Computed values

According to DFT-r2SCAN, AlCo3 (space group Fm-3m, no. 225) has a volume of 11.3 Å³/atom.
At the r2SCAN+rVV10 level, InMoO4 (space group P2/c) shows a net magnetic moment of 0.00 μB/atom.
According to DFT-r2SCAN, Sn3Hf12AuO32 (space group P1, no. 1) has a formation energy of -3.14 eV/atom.
According to r2SCAN+D4, TaTiSe4 (space group P2/m, no. 10) has a barrier to sliding of 2.18 meV/Å² and a barrier to sliding, at the harder gap if there are two of 2.18 meV/Å².